LDA predicts that InB5N3P3 in Amm2 has a ΔEf of 0.01 eV/atom.
PBE predicts that cubic perovskite SnPbO3 in Pm-3m (Pm-3m starting model) has a ΔEf of -1.21 eV/atom.
PBE gives Mn19Pr2Nd3B6 in P6/mmm a ΔEf of -0.09 eV/atom.
r2SCAN+D3(BJ) gives BiSbBr in Cm (remark: doubtful: it includes the strain energy of another functional's geometry) a ΔEf of -0.36 eV/atom.
PBE+U predicts that Tl2MnO4 in Fd-3m has a ΔEf of -1.32 eV/atom.
PBE predicts that VTa3C2N2 in P3m1 (remark: doubtful: it includes the strain energy of another functional's geometry) has a ΔEf of -0.65 eV/atom.
LDA gives Zr3C in P6_322 a ΔEf of -0.42 eV/atom.
LDA predicts that 211 MAX phase AlZr2C (remark: doubtful: it includes the strain energy of another functional's geometry) has a ΔEf of -0.72 eV/atom.